Within r²SCAN and HSE06, CuMg₂(PO₄)₂ (P1̄) is found to have a ν of the strongest IR band of 970 cm^-1, an intensity of the strongest infrared line of 1590 km/mol, a sum of infrared (IR) band intensities of 8050 km/mol and a highest infrared-active longitudinal optical mode frequency of 1203 cm^-1.